r2SCAN gives the point defect V_Si⁰ in WMoCSi [P3m1] (36-atom cell, from the pure elements) a ΔE_f of 1.35 eV. PBE predicts that the point defect Iᵢ⁰ in CsIO₃ (caesium iodate) [R3m] (35-atom cell, from the pure elements) (remark: doubtful: it includes the strain energy of another functional's geometry) has a ΔE_f of 3.26 eV. PBE gives the point defect Zr_Hf⁰ (site 2 of 2) in ordered Hf₀.₈Zr₀.₂C [R3̄m] (30-atom cell, from the pure elements) a ΔE_f of 0.20 eV. PET-OMat-S+D3(BJ) (machine-learned potential) predicts that the point defect V_Al⁰ in ordered In₀.₅Al₀.₅N [P3m1] (36-atom cell, from the pure elements) has a ΔE_f of 8.74 eV. r2SCAN gives a neutral N vacancy in willemite-II Si3N4 [I-43d] (28-atom cell, Si-rich) (remark: doubtful: it includes the strain energy of another functional's geometry) a ΔE_f of 3.87 eV. PET-OMat-S+D3(BJ) (machine-learned potential) gives the point defect V_Sn⁰ in Mg₂SnSiN₄ [I4̄] (32-atom cell, from the pure elements) a ΔE_f of 7.82 eV. PET-OMAD-S (machine-learned potential) gives a neutral Nb vacancy (15-fold site) in Nb5Si3 [P63/mcm] (32-atom cell, Nb-rich) a ΔE_f of 3.10 eV. r2SCAN predicts that the point defect V_Se⁰ in ordered MgS₀.₅Se₀.₅ [C2/m] (under -2.4% of biaxial strain in the (11-20) plane ({110} on the underlying cubic axes), 72-atom cell, from the pure elements) (remark: doubtful: it includes the strain energy of another functional's geometry) has a ΔE_f of 4.10 eV. MACE-MPA-0 (machine-learned potential) predicts that the point defect V_Ta⁰ in ordered Ta₀.₂₅Nb₀.₇₅C [P6̄m2] (32-atom cell, from the pure elements) has a ΔE_f of 4.53 eV. SevenNet-0 (machine-learned potential) predicts that a neutral Ta vacancy (next to 4 As and 2 P) in Ta2AsP [Imm2] (36-atom cell, from the pure elements) has a ΔE_f of 1.25 eV. r²SCAN+D3(BJ) gives the point defect V_Al⁰ (site 2 of 5) in ordered AlP₀.₆As₀.₄ [Cm] (30-atom cell, from the pure elements) (remark: doubtful: it includes the strain energy of another functional's geometry) a ΔE_f of 4.81 eV. SevenNet-l3i5 (machine-learned potential) predicts that a neutral H interstitial in TaWMoP3 [P3m1] (24-atom cell, from the pure elements) has a ΔE_f of 0.78 eV. MS2 predicts that the point defect V_B⁰ (7-fold site) in α-elemental boron [R3̄m] (48-atom cell, from the pure elements) (remark: doubtful: it includes the strain energy of another functional's geometry) has a ΔE_f of 3.37 eV. PET-MAD-S 1.6 (machine-learned potential) gives the point defect Zr_In⁰ in Zr₂InC MAX phase [P6₃/mmc] (32-atom cell, from the pure elements) a ΔE_f of 1.46 eV. MACE-MPA-0 (machine-learned potential) gives the point defect V_Ge⁰ (site 6 of 6) in ordered Sn₀.₂₅Si₀.₂₅Ge₀.₅ [P3m1] (36-atom cell, from the pure elements) a ΔE_f of 0.88 eV. r2SCAN gives the point defect V_Al⁰ in PtCuAl₄ [I422] (24-atom cell, from the pure elements) (remark: doubtful: it includes the strain energy of another functional's geometry) a ΔE_f of 1.43 eV. r2SCAN predicts that the point defect Cᵢ⁰ in Sn₄C₃Ge [R3m] (32-atom cell, from the pure elements) has a ΔE_f of 2.41 eV. LDA gives the point defect Mg_Si⁰ in ringwoodite (dimagnesium silicate) (56-atom cell, from the pure elements) (remark: doubtful: it includes the strain energy of another functional's geometry) a ΔE_f of 6.54 eV. RPBE predicts that the point defect Ga_Al⁰ in AlGa₂As₃ [I4̄m2] (54-atom cell, from the pure elements) (remark: doubtful: it includes the strain energy of another functional's geometry) has a ΔE_f of 0.28 eV. r2SCAN predicts that a neutral O interstitial in HfSiO4 [Pmn21] (48-atom cell, from the pure elements) has a ΔE_f of 2.06 eV. PBE gives the point defect Zr_Hf⁰ in ordered Hf₀.₅Zr₀.₅N [P6̄m2] (under -1.2% of biaxial strain in the (0001) plane, 36-atom cell, from the pure elements) (remark: doubtful: it includes the strain energy of another functional's geometry) a ΔE_f of 0.05 eV. PBEsol gives a neutral As interstitial in Al4Sb3As [P-43m] (32-atom cell, from the pure elements) a ΔE_f of 2.15 eV. r2SCAN gives the point defect Pt_Y⁰ in YPtBi (yttrium platinum bismuth) [R3m] (under -1.5% of biaxial strain in the (111) plane, 24-atom cell, from the pure elements) (remark: doubtful: it includes the strain energy of another functional's geometry) a ΔE_f of 4.67 eV. PBEsol gives the point defect V_O⁰ in rutile germanium oxide (24-atom cell, O-rich) a ΔE_f of 4.67 eV. PET-OMat-S (machine-learned potential) predicts that the point defect V_Co⁰ in Fe₃Co₂Ni [Cmmm] (24-atom cell, from the pure elements) has a ΔE_f of 1.41 eV. SevenNet-0 (machine-learned potential) predicts that the point defect V_O⁰ (next to 1 Ti and 2 Zr) in ordered Zr₀.₅Ti₀.₅O₂ [Pmc2₁] (24-atom cell, from the pure elements) has a ΔE_f of 5.83 eV. revPBE gives the point defect P_Sn⁰ in rock-salt tin monophosphide (32-atom cell, P-rich) (remark: doubtful: it includes the strain energy of another functional's geometry) a ΔE_f of 0.50 eV. PET-MAD-S 1.6 (machine-learned potential) gives the point defect Sn_Si⁰ (site 1 of 3) in Sn₂Si₅Ge₇ [Imm2] (28-atom cell, from the pure elements) a ΔE_f of 0.19 eV. r2SCAN predicts that the point defect V_Zr⁰ in a sheet of HfZr₂S₆ (27-atom cell, from the pure elements) (remark: doubtful: it includes the strain energy of another functional's geometry) has a ΔE_f of 7.86 eV. PET-OMat-S (machine-learned potential) predicts that the point defect V_W⁰ (next to 3 Se and 3 Te) in ordered WSe₀.₅Te₁.₅ [P3m1] (24-atom cell, from the pure elements) (remark: doubtful: it includes the strain energy of another functional's geometry) has a ΔE_f of 2.54 eV. PBEsol predicts that the point defect V_As⁰ (site 1 of 3) in Al₄As₃Bi [P3m1] (32-atom cell, from the pure elements) has a ΔE_f of 3.41 eV. LAK gives a neutral Cl vacancy in fluorite-type SrCl2 [Fm-3m] (24-atom cell, Sr-rich) (remark: doubtful: it includes the strain energy of another functional's geometry) a ΔE_f of 0.51 eV.